Computed values

| crystal | symmetry | case | theory | remark | d_min(Ca–O), q = +1 [Å] | distance of the Ca atom from the lattice site, charge +1 [Å] |
|---|---|---|---|---|---|---|
| Si2ON2 | Cmc21, no. 36 | Ca at the Si position (Ca(Si)) | DD-RSH-CAM | this charge state isn't settled | 2.09 | 2.57 |